Computed values

According to PBEsol, the C interstitial in wurtzite aluminium nitride [P6<sub>3</sub>mc] (net charge +2 e) (remark: from a small supercell, whose images affect the defect strongly) has a d<sub>NN</sub>(C–N) of 1.19 angstrom, a spring constant for stretching between carbon and the closest nitrogen atom of 94.7 eV/Å², a d<sub>NN</sub>(C–Al) of 1.91 angstrom, a spring constant for stretching between carbon and the closest aluminum atom of 13.5 eV/Å², an interatomic distance r(C–Al) to the 2nd through 3rd closest Al atoms of 2.37 angstrom and a C–Al stretching force constant for the 2nd to 3rd nearest Al atoms of 2.8 eV/Å².